CaTa2Ru3 (P4/mmm, #123); DFT-r2SCAN; distance between the nearest tantalum and ruthenium atoms: 2.62 Å; distance between the nearest calcium and ruthenium atoms: 3.08 Å
CoRuO4 (Pnc2, #30); r2SCAN+U; net magnetization: 0.0 μB per atom
LaPtGe3 (I4mm); DFT-r2SCAN; mean atoms-in-molecules (AIM) basin volume for La: 22.0 Å³; mean atoms-in-molecules (AIM) basin volume for Pt: 23.6 Å³; mean atoms-in-molecules (AIM) basin volume for Ge: 18.6 Å³
BaSr2LaPt (P4/mmm, #123); DFT-r2SCAN; theoretical bandgap: 0.0 eV
Sr2MgAu2 (C2/m, #12); DFT-r2SCAN; D(EF) with spin-orbit interaction: 0.50 per eV per atom
Ag5Al2 (C2/c); DFT-r2SCAN; stiffness coefficient c46: -0.5 GPa
NbNiPd (Pmmn, #59); DFT-r2SCAN; avg. Im ε_inter for λ from 800 to 2500 nm: 30
Mg4PuN5 (I4/m, #87); r2SCAN shifted to the HSE06 gap; n(E ⊥ c) at 589 nm: 3.11; refractive index for 589 nm light polarised parallel to the c-axis: 3.09
VRh4Ga3 (P4/mmm, #123); DFT-r2SCAN; unscreened plasma frequency: 3.41 eV; rms electron group velocity at EF: 4.39 ×10⁵ m/s; resistivity–mean free path product (ρλ): 19.7 ×10⁻¹⁶ Ω m²; smallest intraband plasma frequency: 3.34 eV; Drude plasma energy (maximum over directions): 3.44 eV; product of resistivity and electron mean free path along the most favourable axis: 18.9 ×10⁻¹⁶ Ω m²
VSe2Br2 (P-1, #2); r2SCAN+rVV10 shifted to the HSE06 gap; static refractive index n(0): 2.60; ε_inf: 6.76; refractive index at a wavelength of 589 nm: 2.94; long-wavelength Δn: 0.257; birefringence at a wavelength of 589 nm: 0.405; absorption threshold for vertical transitions at α = 1 μm⁻¹: 2.22 eV
NiGe4 (P4/mmm, #123); r2SCAN+rVV10; bandwidth of hyperbolic dispersion: 0.00 eV; avg. Im ε_inter for λ from 800 to 2500 nm: 43
TlPdInCl6 (P312, #149); DFT-HSE06; theoretical direct band gap: 2.46 eV